ZrSSe, sheet; DFT-PBEsol; heat of formation: -1.45 eV atom⁻¹
tetragonal AuNiV$_{2}$Sc$_{2}$ (P4/mmm); DFT-PBEsol; heat of formation: -0.15 eV atom⁻¹
Ru3Co (Pmm2); DFT-PBEsol; heat of formation: 0.07 eV atom⁻¹
rhombohedral ordered Hg$_{0.4}$Zn$_{0.6}$S$_{0.8}$Se$_{0.2}$ (R3m); DFT-PBEsol; heat of formation: -0.50 eV atom⁻¹
rhombohedral ordered In$_{0.5}$Ga$_{0.5}$As$_{0.5}$Sb$_{0.5}$ (R3m); MACE-MPA-0 (machine-learned potential); heat of formation: -0.14 eV atom⁻¹
TiPt2SeTe5 (P3m1); MACE-MPA-0 (machine-learned potential) (remark: doubtful: it includes the strain energy of another functional's geometry); heat of formation: -0.53 eV atom⁻¹
Sr2TiSnO6 (I4/m); DFT-PBE; heat of formation: -2.69 eV atom⁻¹
cubic Sc$_{3}$BBi (Pm$\bar{3}$m); DFT-PBE; heat of formation: -0.60 eV atom⁻¹
CsBa2PCl2 (P-6m2); DFT (LDA); heat of formation: -1.82 eV atom⁻¹
rhombohedral Al$_{2}$Cd$_{4}$AuIr (R3m); SevenNet-l3i5 (machine-learned potential); heat of formation: -0.13 eV atom⁻¹
orthorhombic Al$_{2}$GaAs$_{3}$ (Imm2); DFT-r2SCAN; heat of formation: -0.57 eV atom⁻¹
monoclinic ordered ZnTe$_{0.75}$S$_{0.25}$ (Cm); PET-OMat-S+D3(BJ) (machine-learned potential); heat of formation: -0.46 eV atom⁻¹
rhombohedral Ni$_{2}$Co$_{2}$RuSi$_{10}$ (R3m); PET-OMat-S (machine-learned potential); heat of formation: -0.39 eV atom⁻¹
trigonal ordered Mg$_{0.25}$Cd$_{0.25}$Zn$_{0.5}$S (P3m1); MACE-MPA-0 (machine-learned potential); heat of formation: -0.91 eV atom⁻¹
Pb3ZnS4 (R-3m); PBE+D3(BJ); heat of formation: -0.61 eV atom⁻¹
orthorhombic Ga$_{3}$PSb$_{2}$ (C222$_{1}$); r2SCAN+rVV10 (remark: doubtful: it includes the strain energy of another functional's geometry); heat of formation: -0.26 eV atom⁻¹
rhombohedral InBPAs (R3m); revPBE; heat of formation: 0.11 eV atom⁻¹
LaScO3 (R-3c); MACE-MPA-0 (machine-learned potential); heat of formation: -3.66 eV atom⁻¹
monoclinic Ta$_{2}$YLaO$_{8}$ (C2); DFT-r2SCAN; heat of formation: -3.53 eV atom⁻¹
hexagonal Co2Ge (P63/mmc); DFT-PBE; heat of formation: -0.09 eV atom⁻¹
monoclinic InScO$_{3}$ (C2/m); vdW-DF-cx; heat of formation: -2.67 eV atom⁻¹
orthorhombic FeSnGe (Ima2), ferromagnetic; DFT-r2SCAN (remark: doubtful: it includes the strain energy of another functional's geometry); heat of formation: 0.16 eV atom⁻¹
LiSbTe2 (Imma); PET-OMat-S (machine-learned potential); heat of formation: -0.42 eV atom⁻¹
monoclinic NbVO$_{4}$ (Pc); DFT-PBEsol; heat of formation: -2.61 eV atom⁻¹